[SevenNet-l3i5 (machine-learned potential)] CsTlRuBr6 (F-43m) (remark: without LO-TO splitting): top optical phonon = 230 cm⁻¹